DFT results

compound, symmetry, system, method, binding energy Eb of one inserted Mg atom [eV], voltage for inserting one magnesium atom [V], relaxation volume of one Mg interstitial [Å^3], change in total magnetic moment of the cell on adding one Mg atom [μB]
Ti3NiAl2C, Fd-3m, interstitial Mg, DFT-r2SCAN, -3.14, -1.57, 8.2, 0.00